Computed values

According to r²SCAN, BaZr<sub>4</sub>N<sub>5</sub> (C2/m) has a B<sub>0</sub> of 102 GPa.

According to r²SCAN+U+rVV10, Ca<sub>4</sub>Ag<sub>7</sub>Co<sub>15</sub>Mn<sub>6</sub>O<sub>42</sub> (P3) has a B<sub>0</sub> of 102 GPa.

At the r²SCAN level, Zr<sub>16</sub>Cd<sub>5</sub>Ga<sub>5</sub>N<sub>8</sub> (P-6m2) shows a B<sub>0</sub> of 135 GPa.

At the r²SCAN level, C5A3 (Ca<sub>5</sub>Al<sub>6</sub>O<sub>14</sub>) shows a B<sub>0</sub> of 112 GPa.

At the r²SCAN level, Y<sub>2</sub>Hf<sub>5</sub>O<sub>13</sub> (P1) shows a B<sub>0</sub> of 208 GPa.

At the r²SCAN+D4 level, Mo<sub>7</sub>S<sub>13</sub> (Pmma) shows a B<sub>0</sub> of 41 GPa.

According to r²SCAN+rVV10, ordered ZnSn<sub>0.5</sub>Ge<sub>0.5</sub>N<sub>2</sub> (Pmn2<sub>1</sub>) has a B<sub>0</sub> of 173 GPa.

At the r²SCAN level, Ba2Ta7O8S2 (I4/mmm) shows a B<sub>0</sub> of 141 GPa.